First-principles data

When AuNiBa2As2 [P-6m2, #187] is calculated with PET-OMat-S (machine-learned potential), the ΔHf is -0.8 eV per atom.